GGA-PBEsol predicts that MgScPt (10-10) in P-62m, No. 189 (12.3 Å thick film) has a surface energy per unit area of 1.33 J/m².